Computed values

amorphous In-Ga oxide (In:Ga = 1:2), O atom (neighbours Ga at 1.86 Å (which has 4 O), Ga at 1.89 Å (5 O), In at 2.10 Å (5 O); 2.72 Å from the defect) at an O vacancy (charge 0; the missing O was bonded to 2 Ga; nearest metals Ga at 1.6 Å, Ga at 1.7 Å, Ga at 2.6 Å, In at 3.3 Å and In at 3.5 Å)
functional: r²SCAN with half a core hole
remark: such values missed their lab check; a learned potential made the glass
O K-edge NEXAFS onset shift referenced to the same atom without the defect: -0.11 eV
O K-edge absorption centroid shift relative to the same atom without the defect: 0.22 eV

amorphous InGaZnO4 cooled from the melt at 270 K/ps, O atom (neighbours Ga at 1.89 Å (which has 4 O), Ga at 1.97 Å (4 O), In at 2.16 Å (4 O); 2.27 Å from the defect) at an O vacancy (charge +2; the missing O was bonded to 2 In and 1 Ga; nearest metals Ga at 2.1 Å, In at 2.4 Å, In at 2.8 Å, Ga at 3.5 Å and In at 3.8 Å)
functional: LAK with a full core hole on r²SCAN geometries
remark: such values missed their lab check; a learned potential made the glass; includes a lasting rearrangement of the glass
O K-edge NEXAFS onset shift referenced to the same atom without the defect: -0.13 eV
O K-edge absorption centroid shift relative to the same atom without the defect: 0.13 eV

amorphous 4:1:1 indium-gallium-zinc oxide, O atom (of a hydroxyl; neighbours Ga at 1.98 Å (which has 4 O), Zn at 2.05 Å (4 O), In at 2.23 Å (6 O); H at 1.023 Å; 1.02 Å from the defect) at interstitial H (charge +1; as a hydroxyl; nearest metals Zn at 2.4 Å, Ga at 2.5 Å, In at 2.6 Å, In at 2.8 Å and In at 2.9 Å)
functional: LAK with a full core hole on r²SCAN geometries
remark: such values missed their lab check; a learned potential made the glass
O K-edge NEXAFS onset shift referenced to the same atom without the defect: 1.95 eV
O K-edge absorption centroid shift relative to the same atom without the defect: 1.24 eV

amorphous Ga-Zn oxide (Ga:Zn = 1:5), O atom (of a hydroxyl; neighbours Zn at 1.94 Å (which has 4 O), Zn at 2.01 Å (4 O), Zn at 2.10 Å (4 O); H at 0.994 Å; 0.99 Å from the defect) at interstitial H (charge +1; as a hydroxyl; nearest metals Zn at 2.5 Å, Ga at 2.5 Å, Zn at 2.5 Å, Zn at 2.6 Å and Zn at 2.7 Å)
functional: r²SCAN with half a core hole
remark: such values missed their lab check; a learned potential made the glass
O K-edge NEXAFS onset shift referenced to the same atom without the defect: 2.12 eV
O K-edge absorption centroid shift relative to the same atom without the defect: 1.49 eV

amorphous gallium zinc oxide with an atomic Ga:Zn ratio of 2:1, O atom (of a hydroxyl; neighbours Ga at 1.84 Å (which has 4 O), Ga at 1.93 Å (5 O); H at 1.008 Å; 1.01 Å from the defect) at interstitial H (charge +1; as a hydroxyl; nearest metals Ga at 2.3 Å, Ga at 2.5 Å, Ga at 2.5 Å, Ga at 2.7 Å and Zn at 2.8 Å)
functional: r²SCAN with a full core hole
remark: such values missed their lab check; a learned potential made the glass; includes a lasting rearrangement of the glass
O K-edge NEXAFS onset shift referenced to the same atom without the defect: 1.60 eV
O K-edge absorption centroid shift relative to the same atom without the defect: 1.08 eV

Ga2O3 (amorphous), O atom (neighbours Ga at 1.85 Å (which has 4 O), Ga at 1.91 Å (5 O), Ga at 1.96 Å (5 O); 2.31 Å from the defect) at an O vacancy (charge +2; the missing O was bonded to 4 Ga; nearest metals Ga at 2.1 Å, Ga at 2.2 Å, Ga at 2.3 Å, Ga at 2.5 Å and Ga at 3.4 Å)
functional: LAK with a full core hole on r²SCAN geometries
remark: such values missed their lab check; a learned potential made the glass
O K-edge NEXAFS onset shift referenced to the same atom without the defect: 0.57 eV
O K-edge absorption centroid shift relative to the same atom without the defect: -0.08 eV

amorphous indium zinc oxide with an atomic In:Zn ratio of 2:1, O atom (neighbours Zn at 1.92 Å (which has 4 O), In at 2.07 Å (5 O), In at 2.10 Å (6 O), In at 2.42 Å (6 O); 1.86 Å from the defect) at an O vacancy (charge +2; the missing O was bonded to 3 In and 1 Zn; nearest metals Zn at 1.9 Å, In at 2.3 Å, In at 2.6 Å, In at 2.7 Å and In at 3.2 Å)
functional: LAK with a full core hole on r²SCAN geometries
remark: such values missed their lab check; a learned potential made the glass
O K-edge NEXAFS onset shift referenced to the same atom without the defect: 0.43 eV
O K-edge absorption centroid shift relative to the same atom without the defect: 0.05 eV

amorphous indium gallium oxide with an atomic In:Ga ratio of 2:1, O atom (neighbours In at 2.03 Å (which has 4 O), In at 2.04 Å (4 O), In at 2.12 Å (6 O); 1.82 Å from the defect) at an O vacancy (charge +2; the missing O was bonded to 3 In and 1 Ga; nearest metals In at 2.3 Å, Ga at 2.4 Å, In at 2.5 Å, In at 3.2 Å and Ga at 3.5 Å)
functional: r²SCAN with half a core hole
remark: such values missed their lab check; a learned potential made the glass
O K-edge NEXAFS onset shift referenced to the same atom without the defect: 0.37 eV
O K-edge absorption centroid shift relative to the same atom without the defect: -0.08 eV

amorphous 2:3:1 indium-gallium-zinc oxide, O atom (neighbours Zn at 1.96 Å (which has 4 O), In at 2.11 Å (5 O), In at 2.23 Å (6 O), In at 2.46 Å (5 O); 2.14 Å from the defect) at an O vacancy (charge +2; the missing O was bonded to 2 In and 1 Ga; nearest metals In at 1.7 Å, Ga at 2.1 Å, In at 2.5 Å, Ga at 2.8 Å and Zn at 3.0 Å)
functional: r²SCAN with half a core hole
remark: such values missed their lab check; a learned potential made the glass; includes a lasting rearrangement of the glass
O K-edge NEXAFS onset shift referenced to the same atom without the defect: -0.10 eV
O K-edge absorption centroid shift relative to the same atom without the defect: -0.53 eV

amorphous 3:1:1 indium-gallium-zinc oxide, O atom (neighbours Ga at 1.86 Å (which has 4 O), Ga at 2.09 Å (4 O), In at 2.17 Å (6 O), In at 2.33 Å (6 O); 2.36 Å from the defect) at an O vacancy (charge 0; the missing O was bonded to 1 In and 2 Ga; nearest metals In at 1.5 Å, Ga at 1.6 Å, Ga at 2.4 Å, Zn at 2.7 Å and In at 3.4 Å)
functional: r²SCAN with half a core hole
remark: such values missed their lab check; a learned potential made the glass
O K-edge NEXAFS onset shift referenced to the same atom without the defect: -0.31 eV
O K-edge absorption centroid shift relative to the same atom without the defect: -0.36 eV

amorphous gallium zinc oxide with an atomic Ga:Zn ratio of 1:1, O atom (neighbours Ga at 1.85 Å (which has 4 O), Zn at 1.93 Å (4 O), Zn at 2.09 Å (3 O), Zn at 2.13 Å (3 O); 3.22 Å from the defect) at an O vacancy (charge 0; the missing O was bonded to 1 Ga and 3 Zn; nearest metals Zn at 1.5 Å, Zn at 1.6 Å, Zn at 1.9 Å, Ga at 1.9 Å and Zn at 3.7 Å)
functional: r²SCAN with a full core hole
remark: such values missed their lab check; a learned potential made the glass
O K-edge NEXAFS onset shift referenced to the same atom without the defect: 0.04 eV
O K-edge absorption centroid shift relative to the same atom without the defect: 0.34 eV

amorphous 3:2:1 indium-gallium-zinc oxide, O atom (neighbours Ga at 1.81 Å (which has 4 O), Zn at 1.98 Å (5 O), In at 2.09 Å (5 O); 2.96 Å from the defect) at an O vacancy (charge +2; the missing O was bonded to 3 In and 1 Ga; nearest metals Ga at 2.1 Å, In at 2.3 Å, In at 2.4 Å, In at 2.8 Å and Zn at 2.9 Å)
functional: LAK with a full core hole on r²SCAN geometries
remark: such values missed their lab check; a learned potential made the glass; includes a lasting rearrangement of the glass
O K-edge NEXAFS onset shift referenced to the same atom without the defect: -0.28 eV
O K-edge absorption centroid shift relative to the same atom without the defect: 0.41 eV

amorphous indium zinc oxide with an atomic In:Zn ratio of 1:2, O atom (of a hydroxyl; neighbours Zn at 1.88 Å (which has 4 O), In at 2.13 Å (5 O); H at 1.016 Å; 1.02 Å from the defect) at interstitial H (charge +1; as a hydroxyl; nearest metals Zn at 2.3 Å, In at 2.7 Å, Zn at 2.8 Å, In at 2.9 Å and Zn at 3.0 Å)
functional: r²SCAN with half a core hole
remark: such values missed their lab check; a learned potential made the glass; includes a lasting rearrangement of the glass
O K-edge NEXAFS onset shift referenced to the same atom without the defect: 1.13 eV
O K-edge absorption centroid shift relative to the same atom without the defect: 1.11 eV

amorphous 10:1:1 indium-gallium-zinc oxide, O atom (of a hydroxyl; neighbours In at 2.14 Å (which has 5 O), In at 2.20 Å (6 O); H at 0.977 Å; 0.98 Å from the defect) at interstitial H (charge +1; as a hydroxyl; nearest metals In at 2.6 Å, Ga at 2.7 Å, In at 2.7 Å, In at 3.3 Å and In at 3.4 Å)
functional: r²SCAN with a full core hole
remark: such values missed their lab check; a learned potential made the glass; includes a lasting rearrangement of the glass
O K-edge NEXAFS onset shift referenced to the same atom without the defect: 1.32 eV
O K-edge absorption centroid shift relative to the same atom without the defect: 0.74 eV

amorphous indium zinc oxide with an atomic In:Zn ratio of 5:1, O atom (neighbours Zn at 2.06 Å (which has 5 O), In at 2.15 Å (5 O), In at 2.24 Å (6 O), In at 2.40 Å (5 O); 3.84 Å from the defect) at an O vacancy (charge 0; the missing O was bonded to 4 In; nearest metals In at 1.8 Å, In at 2.0 Å, In at 2.8 Å, In at 2.8 Å and In at 3.7 Å)
functional: r²SCAN with a full core hole
remark: such values missed their lab check; a learned potential made the glass; the structure isn't a minimum in HSE06; it may ionize in a larger cell; includes a lasting rearrangement of the glass
O K-edge NEXAFS onset shift referenced to the same atom without the defect: -0.03 eV
O K-edge absorption centroid shift relative to the same atom without the defect: 0.27 eV

amorphous 2:1:2 indium-gallium-zinc oxide, O atom (of a hydroxyl; neighbours Zn at 1.96 Å (which has 4 O), Zn at 2.01 Å (4 O), In at 2.28 Å (6 O); H at 0.981 Å; 0.98 Å from the defect) at interstitial H (charge +1; as a hydroxyl; nearest metals Zn at 2.5 Å, Zn at 2.5 Å, Ga at 2.5 Å, In at 2.7 Å and In at 3.2 Å)
functional: LAK with a full core hole on r²SCAN geometries
remark: such values missed their lab check; a learned potential made the glass
O K-edge NEXAFS onset shift referenced to the same atom without the defect: 2.63 eV
O K-edge absorption centroid shift relative to the same atom without the defect: 0.73 eV